At the PET-OMat-S (machine-learned potential) level, Al2BN2P [Imm2] shows a lowest zone-center optical phonon frequency (negative if imaginary) of 253.2 cm^-1, a direction-averaged lattice contribution to the thermal conductivity at 300 K of 88.18 W m⁻¹ K⁻¹ and a κ<sub>l</sub>,avg (300 K, no isotope scattering) of 89.04 W m⁻¹ K⁻¹.

At the DFT (PBEsol) level, mohite (Cu<sub>2</sub>SnS<sub>3</sub>) (P = 9 GPa) shows a d<sub>max</sub> from Sn to its first coordination shell of 2.452 Å and a volume change of -8.799 %.

According to DFT (PBEsol), Cd1 Pb3 Se2 Te2 [R3m, #160] (remark: doubtful) has an orientationally averaged electronic relative permittivity ε<sub>r</sub>,∞ of 9.358 and a static refractive index n(0) averaged over directions of 3.059.

According to DFT (PBEsol), BaS3 [Aea2] (-2.4% uniaxial strain along [010]) has a lowest zone-center optical phonon frequency (negative if imaginary) of 44.63 cm^-1.